Computed values

We ran PBEsol on HSE06 geometries on the cobalt interstitial in zinc-blende GaAs (charge +1, spin 1, about Td symmetry, nucleus: As with 4 Ga at 2.45 to 2.46 Å, 6.34 Å from the atom with the most spin, mean of 24 alike) and found that its ⁷⁵As nuclear quadrupole coupling constant is 3.52 MHz and its Voronoi spin population of the atom is 0.003 electrons.